Computed values

* FePRe (0 0 1) surface in Pnma, outermost layer Re, subsurface P: r2SCAN vacuum work function 4.52 eV
* CsF$_6$Ni$_2$ (1 1 1) surface in Fd$\bar{3}$m, outermost layer 3 F, subsurface Cs: r2SCAN vacuum work function 6.27 eV
* EuRh$_2$ (3 1 1) surface in Fd$\bar{3}$m, outermost layer Rh, subsurface Eu: r2SCAN vacuum work function 3.63 eV
* TiTa4W3 in Pmmm, (001) surface, ending in W over Ta: r2SCAN vacuum work function 4.84 eV
* Sc$_2$Te$_4$Y (0 0 1) surface in C2/m, outermost layer Te, subsurface Y: r2SCAN+rVV10 vacuum work function 4.15 eV
* CrPZr (0 0 1) surface in Pnma, outermost layer Zr, subsurface P: r2SCAN vacuum work function 3.38 eV
* AuMn (0 0 1) surface in P4/mmm, outermost layer Au, subsurface Mn: r2SCAN vacuum work function 4.76 eV
* GdInZn (10$\bar{1}$0) surface in P6$_3$/mmc, outermost layer a half-occupied layer of Gd, subsurface ZnIn: r2SCAN vacuum work function 3.33 eV
* CCr$_3$Ga (1 1 0) surface in Pm$\bar{3}$m, outermost layer 2 Cr, subsurface CrGaC: r2SCAN vacuum work function 3.96 eV
* Sc$_5$SiSn$_3$ (10$\bar{1}$0) surface in P6$_3$/mcm, outermost layer Sn, subsurface Sc: r2SCAN vacuum work function 4.56 eV
* Pd$_3$Se (0 0 1) surface in Cmcm, outermost layer Pd$_2$Se, subsurface Pd: r2SCAN vacuum work function 5.21 eV
* Bi$_2$InMg$_9$ (0 0 1) surface in P4/mmm, outermost layer 2 Mg, subsurface MgBi: r2SCAN vacuum work function 3.94 eV
* B$_2$PTa$_5$ (1 0 1) surface in I4/mcm, outermost layer Ta, subsurface P: r2SCAN vacuum work function 3.52 eV
* CN$_3$Ta$_4$ (1 1 1) surface in Pm$\bar{3}$m, outermost layer a half-occupied layer of Ta, subsurface CN$_3$: r2SCAN vacuum work function 4.31 eV
* HfNi$_2$Si$_2$ (1 0 1) surface in I4/mmm, outermost layer Ni, subsurface Si: r2SCAN vacuum work function 4.93 eV
* Al$_6$Fe$_5$Mn (1 3 2) surface in Cmmm, outermost layer Al6Fe5Mn, subsurface Al6Fe5Mn: r2SCAN vacuum work function 4.70 eV
* cubic perovskite SrCoO3 in Pm-3m, (100) surface, ending in SrO over CoO2: r2SCAN vacuum work function 2.97 eV
* O$_{24}$TiV$_{15}$ (0 1 1) surface in P1, outermost layer 4 O, subsurface TiV$_3$: r2SCAN vacuum work function 3.81 eV
* CrSi$_3$V$_{12}$ (0 0 1) surface in Pmmm, outermost layer V, subsurface V$_2$Si: r2SCAN vacuum work function 3.43 eV
* CoPt$_7$ (1 1 0) surface in Fm$\bar{3}$m, outermost layer a half-occupied layer of Pt, subsurface CoPt$_3$: r2SCAN vacuum work function 5.22 eV
* Li$_7$Sn$_2$ (1 1 0) surface in Cmmm, outermost layer a half-occupied layer of Li, subsurface 2 Li: r2SCAN vacuum work function 2.78 eV
* AuGdSn (10$\bar{1}$0) surface in P6$_3$mc, outermost layer AuSn, subsurface 2 Gd: r2SCAN vacuum work function 4.68 eV
* AgCu$_4$U (1 1 0) surface in F$\bar{4}$3m, outermost layer a half-occupied layer of Cu, subsurface UCu$_2$Ag: r2SCAN vacuum work function 4.05 eV
* La$_3$N$_2$Sn (0 1 0) surface in Pmmn, outermost layer LaSn, subsurface N: r2SCAN+rVV10 vacuum work function 4.12 eV